- Ge1 Ni1 Pd1 Si1 (space group Pmn21, #31): PBE (remark: doubtful: it includes the strain energy of another functional's geometry) heat of formation -0.40 eV/atom
- As1 Ga3 P1 Sb1 (space group P3m1, #156), neutral phosphorus antisite on the gallium site (P(Ga)) (next to 1 P and 3 Sb), 24-atom cell, from the pure elements: r2SCAN (remark: doubtful: it includes the strain energy of another functional's geometry) formation energy E_f 1.97 eV